beta-Ga2O3 (010) (clean surface), surface Ga atom (bonded to 4 O; level with the adsorbate-free surface's top heavy atom; one of 2 alike) beside intact adsorbed acetic acid, adsorbed at a surface density of 0.73 × 10¹⁴ per cm² by PBEsol ΔSCF on r2SCAN+rVV10 geometries (remark: its lab check passed, but had no case like this; the surface is metastable, as it has a lower form; at best metastable, as a reacted form is lower; a bond of the surface opens) => binding energy offset of the gallium 2p3/2 photoemission peak from the substrate's own peak 0.05 eV